Calculated properties

compound & system & method & H–N bond length at the defect [Å] & H···N distance from the defect H atom to the nearest acceptor it points toward [Å] & net μ$_{spin}$ [Bohr magnetons] \\
\hline
c-BN & V$_{B}$–H$_{i}$ pair, in the -1 charge state, C1 site symmetry (approximately C3v) & r²SCAN & 1.038 & 1.914 & 1 \\